## K3TlIn2I6 (Cm)
PBEsol results
direction-averaged hole mass mh (harmonic mean): 1.229 mₑ
GH: 5.59 GPa
Young's modulus (Voigt–Reuss–Hill average): 14.87 GPa
maximum phonon frequency at Γ (simulation cell): 111.9 1/cm
alloy formation enthalpy from the R3m parent compounds KTlI2 and KInI2: -0.009 meV atom⁻¹
polycrystalline Poisson's ratio ν (Hill average): 0.330

## CaLa2TiO6 (C2/m, #12)
r2SCAN results
direction-averaged hole mass mh (harmonic mean): 1.917 mₑ

## ScTaN2O (Ima2, #46)
PBEsol results
direction-averaged hole mass mh (harmonic mean): 0.389 mₑ
GH: 111.7 GPa
Young's modulus (Voigt–Reuss–Hill average): 288.4 GPa
polycrystalline Poisson's ratio ν (Hill average): 0.291
polycrystalline longitudinal elastic wave velocity vl: 6.958 km/s

## Na4BaP2 (R-3m, #166)
PBEsol results
direction-averaged hole mass mh (harmonic mean): 0.713 mₑ
GH: 19.07 GPa
Young's modulus (Voigt–Reuss–Hill average): 47.45 GPa
second-order elastic constant C11: 64.92 GPa
second-order elastic constant C12: 22.85 GPa

## Be2Zn3S3Se2 (R3m, #160)
PBEsol results
direction-averaged hole mass mh (harmonic mean): 0.446 mₑ
GH: 39.13 GPa
Young's modulus (Voigt–Reuss–Hill average): 100.5 GPa
second-order elastic constant C11: 129.5 GPa
second-order elastic constant C12: 53.91 GPa

## ordered Sr0.5Ca0.5Cl2 (P4/nmm, #129), (2,2) superlattice
r2SCAN results
remark: doubtful
direction-averaged hole mass mh (harmonic mean): 1.078 mₑ

## RbSbTe2 (R3m, #160)
OFR2 results
direction-averaged hole mass mh (harmonic mean): 1.017 mₑ

## Sb4S4I3Cl (Cm, #8)
r²SCAN+D3(BJ) results
remark: doubtful
direction-averaged hole mass mh (harmonic mean): 3.333 mₑ

## LiTiPdGa (F-43m, #216)
PBEsol results
direction-averaged hole mass mh (harmonic mean): 1.040 mₑ
GH: 69.16 GPa
Young's modulus (Voigt–Reuss–Hill average): 176.4 GPa
second-order elastic constant C11: 174.6 GPa
second-order elastic constant C12: 108.8 GPa

## Rb2AgIrCl6 (I4/m, #87)
HSE06 results
remark: doubtful
direction-averaged hole mass mh (harmonic mean): 2.695 mₑ

## Hg2MoWO8 (C2, #5)
r²SCAN+D3(BJ) results
direction-averaged hole mass mh (harmonic mean): 2.768 mₑ
maximum phonon frequency at Γ (simulation cell): 934.1 1/cm
alloy formation enthalpy from the C2/c parent compounds HgWO4 and HgMoO4: -0.483 meV atom⁻¹

## Al3GaTe6 (P1)
LMBJ results
direction-averaged hole mass mh (harmonic mean): 0.703 mₑ

## CsYIn2I6 (R3, #146)
r²SCAN+SOC results
direction-averaged hole mass mh (harmonic mean): 0.680 mₑ

## Al3As2Sb (P3m1, #156)
mTASK results
direction-averaged hole mass mh (harmonic mean): 0.283 mₑ

## Cs2SnCl4Br2 (C2/m, #12)
PBEsol results
remark: doubtful
direction-averaged hole mass mh (harmonic mean): 2.012 mₑ

## AgAlSnS4 (I-4)
PBEsol results
remark: doubtful
direction-averaged hole mass mh (harmonic mean): 0.473 mₑ

## NaRbSe (P4/nmm, #129)
LDA results
remark: doubtful
direction-averaged hole mass mh (harmonic mean): 1.473 mₑ

## MnHfF6 (R-3, #148)
HSE06 results
remark: doubtful
direction-averaged hole mass mh (harmonic mean): 1.636 mₑ

## Na6OS2 (P-3m1, #164)
r²SCAN+D4 results
direction-averaged hole mass mh (harmonic mean): 0.946 mₑ

## MgZnGeS4 (I-4)
vdW-DF-cx results
direction-averaged hole mass mh (harmonic mean): 0.527 mₑ

## Rb2CaThO4 (P2/m)
r²SCAN+rVV10 results
direction-averaged hole mass mh (harmonic mean): 1.401 mₑ

## NaNCO (R3m, #160), at 2.5 GPa
LDA results
direction-averaged hole mass mh (harmonic mean): 2.122 mₑ

## CdAlAsS (R3m, #160)
PBEsol results
direction-averaged hole mass mh (harmonic mean): 0.242 mₑ
GH: 27.97 GPa
Young's modulus (Voigt–Reuss–Hill average): 73.60 GPa
second-order elastic constant C11: 108.6 GPa
second-order elastic constant C12: 46.08 GPa

## K2LiSb (R3m, #160)
WC results
direction-averaged hole mass mh (harmonic mean): 0.334 mₑ

## Pb3S2Se (C2/c, #15)
LDA (VWN) results
remark: doubtful: the gap is so narrow that the bands may be inverted
direction-averaged hole mass mh (harmonic mean): 0.118 mₑ

## RbAsTe2 (R3m, #160)
r2SCAN results
direction-averaged hole mass mh (harmonic mean): 0.941 mₑ

## AlGa2PSb2 (I-4m2, #119)
HLE17 results
direction-averaged hole mass mh (harmonic mean): 0.133 mₑ

## MgAlAsO (Pca2_1, #29)
HSE06 results
direction-averaged hole mass mh (harmonic mean): 0.932 mₑ

## Ca3MgC8 (Immm)
MGGAC results
remark: doubtful
direction-averaged hole mass mh (harmonic mean): 1.431 mₑ

## HgAsOSe (C2, #5)
WC results
direction-averaged hole mass mh (harmonic mean): 0.740 mₑ

## RbScGeBr6 (P312)
r2SCAN results
remark: doubtful: two programs disagree under PBEsol
direction-averaged hole mass mh (harmonic mean): 6.364 mₑ

## In2Ga3AlP6 (P-4m2)
WC results
direction-averaged hole mass mh (harmonic mean): 0.208 mₑ